We ran PBEsol on a dilute Ir impurity in C49 titanium disilicide [Cmcm] and found that its E_sol(Ir) is -0.64 eV, its solution energy of Ir at the solubility limit is 0.79 eV and its change in crystal volume on incorporating a single iridium impurity is 2.8 Å3.
When a dilute Ir impurity in monoclinic Ta4Nb2C5 [C2/m] is calculated with r2SCAN, the E_sol(Ir) is 2.63 eV, the solution energy of Ir at the solubility limit is 3.32 eV and the change in crystal volume on incorporating a single iridium impurity is -1.2 Å3.
We ran r2SCAN on a dilute Ir impurity in tetragonal Ti2Si [I4/mcm] and found that its E_sol(Ir) is -1.12 eV, its solution energy of Ir at the solubility limit is 1.33 eV and its change in crystal volume on incorporating a single iridium impurity is 4.4 Å3.